1. 4H-silicon carbide (#186), chlorine substitutional on carbon, at the h site of C, total magnetic moment 0 μ_B for q = +1 and 1 μ_B for q = 0: DFT-HSE06 (remark: the spin is unsure) ε(1+/0) − E_v 2.52 eV, E_c − ε(1+/0) 0.62 eV
2. m-hafnium oxide, tungsten substitutional on hafnium, spin magnetic moments of 2 and 1 μB in charge states -2 and -3, respectively, metastable in charge state -3: HISS (remark: one charge is never the lowest (negative U); the same atoms are lower as another defect; this method missed its lab check) ε(2−/3−) − E_v 6.56 eV, E_c − ε(2−/3−) 0.02 eV